Crystal & Case & Method & Remark & Result \\
\hline
F/a-Al$_2$O$_3$ at 7.2 F atoms nm⁻² & C atom (bonded to 2 F and C; C-F 1.30 Å, C-C 1.33 Å) of intact adsorbed hexafluorobutadiene, coverage 0.90 per nm² & r2SCAN on r2SCAN+rVV10 geometries & one small patch, and a learned potential made the glass; the surface is metastable, as it has a lower form & ground-state partial charge on C from Bader analysis 1.17 e; net Bader charge of the core-ionized carbon atom, core-hole charge included 0.32 e; change in adsorbate Bader electron population from the ground state to the core-hole state (overestimates electron transfer) 0.07 \\
hydroxylated m-HfO$_2$(001) surface at a bridging OH coverage of 7.6 nm⁻² & band of the antisymmetric Hf-O stretch of O bonded to three Hf (mixed with the bend of OH bonded to three Hf; antisymmetric Hf-O stretch of OH bonded to two Hf; the 2nd highest in wavenumber of 3 such; one mode per cell) at the reacting site after the step O-H* + HfCl4 → O-HfCl3* + HCl, 1.1 nm² cell & DFT (PBEsol) & not checked against measurements; the product may have lower forms; less sure, as it couples to atoms that were held & IR intensity per cell with the field normal to the surface 1.2 km/mol \\
NF3 adsorbed on bare GaN(10-10) & coverage 1.01 per nm², reacted: split into N2 (with N from the surface, on Ga) and 3 × F (on Ga), 3 F-N bonds opened & RPBE-D3//r2SCAN+rVV10 & not checked against measurements; other products may be lower & reactive adsorption energy E$_{ads}$ vs. gas-phase adsorbate (more negative = stronger binding) -9.24 eV \\
CF$_2$ adsorbed on α-cristobalite SiO$_2$(101) with 4.9 OCH$_3$ per nm² & coverage 0.61 per nm², reacted: C2H3F2 (with CH3 from the surface, on O) & rev-vdW-DF2//r2SCAN+rVV10 & not checked against measurements; other products may be lower & reactive adsorption energy E$_{ads}$ vs. gas-phase adsorbate (more negative = stronger binding) -3.49 eV \\
a-In–Ga–Zn–O with cation ratio In:Ga:Zn = 2:1:1 & O atom (bonded to 2 In, 1 Ga and 1 Zn; 3.30 Å from the defect) at two interstitial H from a split H2 (charge 0; as one H on metal and a hydroxyl; the metals nearest to either H are In at 1.7 Å, Zn at 2.5 Å, Ga at 2.6 Å, In at 2.6 Å and Ga at 3.0 Å) & DFT (r2SCAN) & not checked against measurements; a learned potential made the glass; the structure isn't a minimum in HSE06; with the core hole its sign may differ & initial-state O 1s core-level binding energy shift relative to the O average in the defect-free film 0.13 eV; O 1s binding energy shift in the initial-state approximation, relative to the same atom without the defect -0.01 eV \\
bare amorphous InGaZnO$_4$ & band of the rock of CH3 bonded to Al (mixed with the Zn-O stretch of O bonded to Al and three Zn; Al-C stretch of CH3 bonded to Al; the 4th highest in wavenumber of 4 such; one mode per cell) at the reacting site before the step AlMe2* → AlMe* + Me* (earlier: AlMe3 monomer dissociates at its bond to Me), 1.2 nm² cell & rev-vdW-DF2 & such values missed their lab check in r2SCAN+rVV10; one small patch, and a learned potential made the glass & ν̃_harm 566 cm^-1 \\
AlN (aluminum nitride) & Sc at the Al position complexed with interstitial N, charge -1, atom: Al with 5 N at 1.88 to 1.93 Å, 1.9 Å from the defect & r2SCAN ΔSCF & such values missed their lab check, which had only other elements & Al 2p BE shift vs. pristine crystal -0.83 eV; initial-state component of the aluminum 2p XPS chemical shift, referenced to the defect-free host -0.78 eV; screening contribution to the Al 2p binding-energy shift with respect to the pristine crystal -0.05 eV \\
O_As point defect close to the Al$_2$O$_3$/In$_{0.5}$Ga$_{0.5}$As(001) interface, As-terminated on the In$_{0.5}$Ga$_{0.5}$As side & 9.4 Å into the In0.5Ga0.5As from interface 2, the lower As-terminated (001) face of In0.5Ga0.5As against Al2O3, at a site bonded to 2 Ga + 2 In & hybrid DFT (HSE06) & one site in one model; shallow levels aren't counted & thermodynamically stable charge state for all Fermi levels in the In$_{0.5}$Ga$_{0.5}$As gap 1 e \\
the reaction Ru(C2H5)Cp(CO)2* → Ru(C2H5)(CO)2* + (Cp)* on Ru(10-15) precovered with 8.9 CO per nm² & 1.69 nm² cell & rev-vdW-DF2 & this method missed its lab check on clean surfaces' barriers; the barrier may be far too high, as the path may not begin at the reactant's lowest pose; DFT didn't follow the whole path; it binds differently on the clean surface; the clean surface's value is doubtful & coverage-induced shift of the transition-state energy from its clean-surface value, both relative to the gas phase 1.57 eV \\
amorphous Y2O3 & one Ar atom, at one cell's lowest site, centred 1.41 Å from the nearest atom of the undisturbed glass, closest contact Ar to Y 2.78 Å & r2SCAN on r2SCAN+rVV10 geometries & not checked against measurements; a learned potential made the glass; bonds of the glass change & solution energy (relative to the free gas, negative if bound) 1.58 eV \\
adsorbed Si$_2$H$_6$ → adsorbed SiH$_3$SiH$_2$ + adsorbed H on Rh(111) bearing 2.5 Me-amd ligands per nm² & 1.57 nm² cell, Me-amd: N,N'-dimethylacetamidinate & RPBE//rev-vdW-DF2 & not checked against measurements; it may split as it lands; an adsorbate has partly split & reaction energy for separately adsorbed reactants and products -2.53 eV \\
a-In–Ga–Zn–O with cation ratio In:Ga:Zn = 3:1:1 & H atom (neighbours Zn at 1.73 Å (which has 3 O), In at 1.98 Å (5 O); nearest O at 2.72 and 2.83 Å) at an O vacancy holding one H (charge 0; as H on metal; the missing O was bonded to 2 In and 2 Zn; nearest metals Zn at 1.9 Å, In at 2.3 Å, In at 2.3 Å, Zn at 2.5 Å and Zn at 3.1 Å) & DFT (r2SCAN) & a learned potential made the glass; it may ionize in a larger cell; this form is never the stable one in HSE06 & s-channel spin population in the atom's projector augmented-wave sphere 0.021 electrons \\
GaSb (gallium antimonide) & Si at the Sb position complexed with a missing Sb atom, charge +2, atom: Si with 4 Ga at 2.39 to 2.46 Å, part of the defect & HSE06 ΔSCF on r2SCAN geometries & such values missed their lab check; one k-point can split like atoms by about 0.3 eV; the frozen core may make Si's shifts 10 to 20% too large & Si 2p core-level shift with respect to Si_Sb in the -1 charge state 0.65 eV \\
Cl adsorbed on free-standing single-layer 2H-WSe$_2$ with 2% biaxial compressive strain & - & rev-vdW-DF2 & - & lowest-energy charge state for a mid-gap Fermi level -1 e \\